First-principles data

We ran r2SCAN + spin-orbit coupling on Fr2ZrTe3O12 (R-3m) and found that its r2SCAN+SOC band gap is 2.44 eV. When Mg2Ni5Si4 (Fmmm, orthorhombic) is calculated with DFT-r2SCAN, the PDOS(E_F) of nickel 3d orbitals per eV per atom of Ni is 0.42 and the PDOS(E_F) of silicon 3p orbitals per eV per atom of Si is 0.33.